{"formula": "O-substituted wurtzite AlN (anion-site fraction 6.25%) with compensating cation vacancies (cation-site fraction 2.08%)", "case": "film orientation: (0001), biaxial strain: -3%, cell: Al47N45O3", "xc": "r2SCAN+rVV10", "mean N bond length [Å]": 1.857}